Calculated properties

Calculations on a nearest-neighbor C<sub>O</sub>–C<sub>O</sub> pair in orthorhombic HfO<sub>2</sub> (Pca2<sub>1</sub>) (charge +1, spin 1/2, on the O site with 4 Hf at a mean 2.18 Å and the O site with 4 Hf at a mean 2.18 Å, about C1 symmetry, nucleus: C with 1 C at 1.31 Å and 4 Hf at 2.23 to 2.58 Å, part of the defect and with the most spin) with HSE06 hybrid DFT (remark: the electron may be partly the host's own) yield an isotropic ¹³C hyperfine coupling a of 6.41 MHz, an axial ¹³C hyperfine coupling b (A∥ = a + 2b) of 28.1 MHz, a net spin on the atom (in its Voronoi cell) of 0.306 electrons, a net s spin on the atom (in its PAW sphere) of 0.006 electrons and a net p spin on the atom (in its PAW sphere) of 0.142 electrons.
With r2SCAN+rVV10, we obtain for the band of the rock of CH2 bonded to C and N (mixed with the torsion of OH bonded to Si; C-C stretch of CH2 bonded to two C; the 2nd highest in wavenumber of 4 such; one mode per cell) at the reacting site after the step O-H* + SiMe3(NC4H8) → O-SiMe2(NC4H8)* + CH4 on α-cristobalite SiO2(101) with 4.9 single silanols per nm² (1.6 nm² cell) (remark: the product may have lower forms) a share of the named motion in the band of 29 %.
Calculations on a C atom (in C5H7CuO2; bonded to O and 2 C; one of 2 alike) of the adsorbed product of the step Si-H* + Cu(acac)2 → Si-Cu(acac)* + Hacac on Si(100)-(2×1), with one H on each dimer atom (coverage 0.85 per nm²) with HSE06 ΔSCF on r2SCAN+rVV10 geometries (remark: its lab check passed, but had no case like this; the product may have lower forms; less sure, as electrons probably drifted into a level that the hole pulls down) yield a core-level C 1s binding energy (from the vacuum level of the adsorbate-free surface, calibrated to one measured line) of 291.26 eV.
With GGA-PBEsol, we obtain for the band of the antisymmetric Al-N stretch of N bonded to three Al and Hf (3 modes per cell) at the reacting site after the step N-H* + N-Hf(NH2)3* → (N)2Hf(NH2)2* + NH3 (earlier: HfCl4 binds at N-H and loses Cl as HCl, then NH3 replaces the grafted group's Cl with NH2, releasing HCl (three times)) on (10-10) surface of AlN with one NH<sub>2</sub> group bonded to each outermost aluminum and one hydrogen atom to each outermost nitrogen (A<sub>cell</sub> = 0.9 nm²) (remark: the product may have lower forms) a harmonic wavenumber (intensity-weighted mean) of 759 cm-1.
With r2SCAN+rVV10, we obtain for the reaction N-Zr(NEtMe)3* + N2H4 → N-Zr(NEtMe)2(NHNH2)* + HNEtMe (co-reactant's ligand exchange; following N-H* + Zr(NEtMe)4 → N-Zr(NEtMe)3* + HNEtMe; the grafted Zr is bonded to one NH and one NH2 of the surface) on (0001) surface of β-Si<sub>3</sub>N<sub>4</sub> covered with NH<sub>2</sub> (6.0 nm⁻²) and NH (6.0 nm⁻²) (lateral cell size 1.50 nm²) (remark: includes a rearrangement of the surface) a zero-point correction to the adsorption energy before reaction of 0.04 eV.
Calculations on the reaction Ru(cymene)(chd)* → Ru(chd)* + cymene* on Ru(0001) precovered with 3.8 NH per nm² (1.59 nm² cell, chd: 1,3-cyclohexadiene, cymene: p-cymene) with optB88-vdW//rev-vdW-DF2 (remark: the same calculation in rev-vdW-DF2 missed its lab check on clean surfaces' barriers; DFT didn't follow the whole path; the saddle is mainly another motion than the bond's breaking) yield an activation barrier from the adsorbed reactant of 1.29 eV.